First-principles data

Ti3AlN [Cmcm] | r²SCAN | reflectivity (450 nm): 48 % | reflectivity (550 nm): 50 % | reflectivity (633 nm): 52 % | reflectivity (650 nm): 53 %
YPdAg [Cmcm] | r²SCAN | mean net atomic charge of Y from Bader analysis: 1.72 e | mean net atomic charge of Pd from Bader analysis: -1.26 e | mean net atomic charge of Ag from Bader analysis: -0.46 e
MgPdAg2 [P4/mmm] | r²SCAN | width of the hyperbolic frequency range: 0.00 eV | mean imaginary dielectric constant ε₂ due to interband transitions at wavelengths of 800 to 2500 nm: 32
BaBF10P [P-62m] | r²SCAN | basal-plane hole effective mass: 46 m_e | m_h* along c: 24 m_e